Al3InAs2P2 (C2) was studied in r²SCAN, where its formation energy referenced to the I-42m phases of InAl3P4 and InAl3As4 equals 3.037 meV atom⁻¹.